Computed values

Compound & Space group & Method & Volume per atom [A^3/atom] \\
\hline
AlCrRh4Ga2 & P4/mmm & r2SCAN+rVV10 & 13.4 \\